r²SCAN+rVV10 predicts that C13H17Cl2N5O2Pt in P-1, No. 2 has a calculated min. direct gap of 1.70 eV and a calculated band gap with SOC of 1.55 eV. r²SCAN+U gives SrV(BO3)2 in P-1 a first-neighbor distance r(B–O) of 1.36 Å, a first-neighbor distance r(V–O) of 1.88 Å and a first-neighbor distance r(Sr–O) of 2.55 Å.